reaction Ru(cymene)(chd)* → Ru(cyclo[C(C(CH3)2)CHCHC(CH3)CHCH])(chd)* + H* on Ru(0001) precovered with 10.1 H per nm², 1.59 nm² cell, chd: 1,3-cyclohexadiene, cymene: p-cymene by RPBE//rev-vdW-DF2 (remark: the search may have missed a lower arrangement of the layer; any barrier to entering the layer is left out) → energy of the transition state relative to the gas-phase reactant 2.05 eV
HCl(a) → Cl(a) + H(a) on the Rh(111) surface predosed with nitrogen to a coverage of 6.0 atoms/nm², 1.01 nm² cell by rev-vdW-DF2 (remark: this method missed its lab check on clean surfaces' barriers; the layer has a lower arrangement that the search missed; the layer rearranges into a lower form than its reference; any barrier to entering the layer is left out) → energy of the transition state relative to the gas-phase reactant -0.47 eV
dissociation of adsorbed SiH$_{4}$ into adsorbed SiH$_{3}$ and H on F-covered, Si-terminated tetragonal MoSi$_{2}$(112) (14.5 F nm⁻²), 1.24 nm² cell by optB88-vdW//rev-vdW-DF2 (remark: the same calculation in rev-vdW-DF2 missed its lab check on clean surfaces' barriers; the layer has a lower arrangement that the search missed; the barrier may be too high, as the path starts above the reactants' lowest state; the saddle has no imaginary mode on a rigid slab; the surface itself rearranges; the layer rearranges into a higher form than its reference, and a lower one may exist; may include a further rebuilding of the surface) → energy of the transition state relative to the gas-phase reactant 0.95 eV, energy of the transition state less that on the clean surface, both relative to the gas 0.67 eV
dissociation of adsorbed MoOCl$_{4}$ into adsorbed MoCl$_{4}$ and O on C$_{2}$H$_{5}$-precovered Mo(110) (3.6 C$_{2}$H$_{5}$ per nm²), 1.12 nm² cell by r2SCAN+rVV10//rev-vdW-DF2 (remark: the same calculation in rev-vdW-DF2 missed its lab check on clean surfaces' barriers; the barrier may be too high, as the path starts above the reactants' lowest state; the layer rearranges into a higher form than its reference, and a lower one may exist) → energy of the transition state relative to the gas-phase reactant -5.80 eV, energy of the transition state less that on the clean surface, both relative to the gas 0.81 eV
reaction Ir(EtCp)(cod)* → Ir(EtCp)* + cod* on Ir(111) precovered with 5.0 O per nm², 1.61 nm² cell, cod: 1,5-cyclooctadiene by RPBE//rev-vdW-DF2 (remark: the barrier may be too high, as the path starts above the reactants' lowest state; any barrier to entering the layer is left out; DFT didn't follow the whole path) → energy of the transition state relative to the gas-phase reactant 2.70 eV